DFT results

* Ge₃C(112̄0) in R3m, 7.1 Å thick layer: LDA surface energy 0.84 J/m2
* TiSn2Se6 in C2/m, sheet, 1 layer: r2SCAN (remark: doubtful: the gap is so narrow that the bands may be crossed or inverted) calculated minimum direct band gap 0.633 eV
* Ti₂HfSr₃O₉ in Cmmm, bismuth substitutional on titanium, 1 out of 4: PBEsol (remark: doubtful) substitution energy 8.12 eV
* GaCuPtAs(112̄0) in P3m1, 7.6 Å thick layer: MACE-MPA-0 (machine-learned potential) surface energy 0.68 J/m2
* Ge₃Si₃N₈ in P6̄, neutral missing nitrogen atom (next to 1 Ge and 2 Si), vs. pure elements, 28 atoms/cell: MACE-MPA-0 (machine-learned potential) E_form 3.66 eV
* NiCoSi₄ in Pmmn, gallium substitutional on silicon (10-fold site), 1 out of 16: SevenNet-l3i5 (machine-learned potential) substitution energy 0.31 eV
* CsCl-type AuLu(110), 20.0 Å thick layer: AM05 density of electronic states g(E) within roughly 0.2 eV on either side of the Fermi level 0.574 states/eV per atom
* Co3PdSi4 in R3, Ga substituting for Si (next to 6 Co, 1 Pd and 6 Si), 12.5% Ga: PBEsol density of electronic states g(E) within roughly 0.4 eV on either side of the Fermi level 0.306 states/eV per atom
* SnGe₃Si₈ in P1, neutral oxygen in an interstitial position, 24-site supercell: r2SCAN largest displacement magnitude among host-lattice atoms 0.377 angstrom
* BiSb₃Se₃Te₃ in Cm, neutral bismuth on the selenium site (next to 3 Bi and 3 Sb), vs. pure elements, 30 atoms/cell: r2SCAN+D4 (remark: doubtful: it includes the strain energy of another functional's geometry) E_form 1.92 eV
* CoMn in P6̄m2: PBE calculated E_gap 0.00 eV
* NbW₃Se₂Te₆ in Pm, sheet, 1-layer: PBE+D3(BJ) density of electronic states g(E) within roughly 0.2 eV on either side of the Fermi level 0.263 states/eV per atom